First-principles data

* LaYGa2 in P4/mmm: PET-OMat-S (machine-learned potential) V/N 24.8 Å³ per atom
* stannite-type Cu₂ZnSiTe₄, molybdenum substitutional on silicon (MoSi), 1 of 5 replaced: r²SCAN ΔE_sub 1.05 eV
* Ga1 La1 Ni2 (10-10) in P6₃/mmc, #194, 14.4 Å thick film: HSE DOS near EF (about ±0.2 eV) 0.515 states/eV per atom
* MgCdTe2 in C2/m, neutral Cd-on-Te antisite (next to 4 Cd and 2 Mg), 48-atom cell, from the pure elements: OFR2 (remark: doubtful: it includes the strain energy of another functional's geometry) E_form 1.16 eV